{"formula": "Zr dopant at the coincidence-site-lattice interface between Cu(111) and two stacked graphene sheets", "case": "0.66 nm² per solute atom, 12:13 coincidence of surface unit cells, 16.1° in-plane rotation, strain in graphene of -1.5% and -1.5%", "xc": "r2SCAN+rVV10", "remark": "the same calculation in r2SCAN missed its lab check; an idealized interface, with no sites tried inside the graphene", "effect of solute on work of separation, per solute atom, Rice-Wang (positive = cohesion-enhancing, negative = embrittling), Cu-side fracture surface carrying the solute [eV]": 0.72, "solute-induced change in work of separation, with the solute on the Cu side after fracture [J m⁻²]": 0.18}
{"formula": "Zn at the Cu/β-Si₃N₄ coincidence phase boundary, (111) plane of Cu against (0001) plane of β-Si₃N₄", "case": "A = 0.50 nm² per solute, coincidence lattice of 9:1 surface meshes, azimuthal rotation 0°, Si₃N₄ strained by -0.3% and -0.3%", "xc": "DFT (PBEsol)", "remark": "the same calculation in r2SCAN missed its lab check; an idealized interface, with no sites tried inside the Si3N4; the conductor would break within itself first; the fracture surfaces are metastable; includes a transfer of charge that parted faces wouldn't have", "Rice-Wang change in work of separation per solute atom, solute on the Si₃N₄ fracture surface (negative if embrittling) [eV]": 0.22}
{"formula": "Mo→Rh substitution (Mo in place of Rh) at the Σ3 (112)[11̄0] symmetric tilt GB in CsCl-structure RhAl", "case": "1 solute atom per 0.87 nm²", "xc": "DFT (PBEsol)", "remark": "not checked against measurements", "change in ideal work of separation per segregant atom, Rice-Wang thermodynamic model, segregant at its most favourable site on either fracture surface (negative if embrittling) [eV]": 0.83}
{"formula": "Al at the Σ5 (210)[001] symmetric tilt grain boundary in fcc Ir", "case": "one solute atom per 0.83 nm²", "xc": "RPBE", "remark": "only its sign in r2SCAN was checked against measurements; the fracture surfaces are metastable", "change in ideal work of separation per segregant atom, Rice-Wang thermodynamic model, segregant at its most favourable site on either fracture surface (negative if embrittling) [eV]": -0.42}